Computed values

Formula; Case; Theory; Remark; Quadrupole coupling C_Q of ¹¹⁵In [MHz]
amorphous InGaZnO4 quenched at 3 K/ps; "In atom (bonded to 5 O; to 4 O without the defect; 2.88 Å from the defect) at interstitial H (charge -1; as H on metal; nearest metals In at 1.8 Å, Ga at 2.7 Å, Zn at 2.9 Å, Ga at 2.9 Å and In at 2.9 Å)"; LAK on r2SCAN geometries; "such values missed their lab check, which had only other elements; a learned potential made the glass; usually not the lowest form at this charge; includes a lasting rearrangement of the glass"; -323